Simulation summary

Formula  Space group  Functional  Electron effective mass [m0]
C10H16B2N2O2  C2/c, #15  r²SCAN+rVV10  3.50
Ca2P2S6  P2_1/c, #14  r²SCAN  1.70
(NH4)2SnF6  P-3m1, #164  r²SCAN+rVV10  0.64
Cd2Sn2Sb3P  C2, #5  HSE06+SOC  0.04